Simulation summary

Within rev-vdW-DF2, the band of the Si-O stretch of OH bonded to Si (one mode per cell) at the reacting site after the step O-H* + Ir(EtCp)(cod) → O-Ir(cod)* + EtCpH (cod = 1,5-cyclooctadiene) on low-cristobalite SiO2(101) (single-silanol coverage: 4.9 nm⁻²) (in-plane cell area of 1.6 nm²) (remark: not checked against measurements; the product may have lower forms) is found to have an IIR per cell (E ⊥ surface) of 38 km/mol.